hexagonal Sc3CoSn3Ge2 (space group P-62m)
functional: PET-OMat-S (machine-learned potential)
elastic constant C11: 15.64 GPa
elastic constant C12: 172.1 GPa
elastic constant C13: 44.95 GPa
elastic constant C33: 128.8 GPa
elastic constant C44: 15.05 GPa

hexagonal stannous oxide (SnO) (space group P6_3mc)
functional: r²SCAN+rVV10
remark: doubtful: the cell is unstable against strain in DFT
elastic constant C11: 53.54 GPa
elastic constant C12: 67.57 GPa
elastic constant C13: 11.01 GPa
elastic constant C33: 30.56 GPa
elastic constant C44: 19.82 GPa

trigonal CoAu5In2Bi2 (space group P3m1)
functional: PET-OMat-S (machine-learned potential)
elastic constant C11: 83.17 GPa
elastic constant C12: 72.85 GPa
elastic constant C13: 61.08 GPa
elastic constant C33: 75.52 GPa
elastic constant C44: 12.30 GPa

tetragonal MgK2SiSe4 (space group I-42m)
functional: PET-OMat-S (machine-learned potential)
remark: doubtful: the cell is unstable against strain in DFT
elastic constant C11: 29.60 GPa
elastic constant C12: 26.16 GPa
elastic constant C13: 18.51 GPa
elastic constant C33: 60.13 GPa
elastic constant C44: -11.53 GPa